Simulation summary

formula & space group & method & result \\
\hline
Rb$_2$CrCl$_5$·H$_2$O & Pnma, orthorhombic & r²SCAN+U & distance to the next valence band of its spin 0.00 eV \\
potassium tetrachlorocobaltate & P2$_1$/m, monoclinic & r²SCAN+U+rVV10 & formation energy -1.74 eV per atom \\